LiHS in No. 40, V_{Li}⁰ center, supercell size: 48 atoms / DFT-PBEsol / mean outward shift of the defect site's first shell of neighbours -0.249 Å / largest shift of a host atom 1.662 Å
W₂SSe₃ in No. 156, V_{Se}⁰ center (site 1 of 3), supercell size: 24 atoms / r2SCAN+D3(BJ) / mean outward shift of the defect site's first shell of neighbours -0.076 Å / largest shift of a host atom 0.093 Å
Mo₄S₂Se₃Te₃ in No. 156, V_{S}⁰ center (site 2 of 2), supercell size: 36 atoms / r2SCAN+rVV10 / mean outward shift of the defect site's first shell of neighbours 0.083 Å / largest shift of a host atom 0.189 Å
HfTi2N3 in I4/mmm, neutral N vacancy (next to 4 Hf and 2 Ti), 30-atom cell / DFT-PBEsol / mean outward shift of the defect site's first shell of neighbours 0.030 Å / largest shift of a host atom 0.048 Å
MgCd₂ZnS₄ in No. 156, V_{Cd}⁰ center (site 1 of 2), supercell size: 32 atoms / DFT (r2SCAN) / mean outward shift of the defect site's first shell of neighbours -0.135 Å / largest shift of a host atom 0.188 Å
GeSi₃O₈ in No. 5, V_{O}⁰ center (site 2 of 4), supercell size: 24 atoms / DFT (LDA) / mean outward shift of the defect site's first shell of neighbours -0.280 Å / largest shift of a host atom 0.440 Å
HfTiO₄ in No. 4, V_{O}⁰ center (site 4 of 4), supercell size: 24 atoms / DFT-PBE / mean outward shift of the defect site's first shell of neighbours 0.097 Å / largest shift of a host atom 0.208 Å
CuCo₂S₄ in No. 141, V_{Cu}⁰ center, supercell size: 28 atoms / DFT-PBE / mean outward shift of the defect site's first shell of neighbours 0.004 Å / largest shift of a host atom 0.025 Å